Simulation summary

Formula & Symmetry & System & Method & Mo magnetic moment [μ_B] \\
\hline
Rh & Fm$\bar{3}$m, cubic & Mo impurity on the (111) surface, unreconstructed, with the B step (close-packed, with a triangular microfacet), on the vicinal (332) surface with terraces 12.3 Å wide, one Mo per 8.0 Å of step, with Mo in place of a step-edge Rh atom & LDA on rescaled PBEsol geometries & 0.0 \\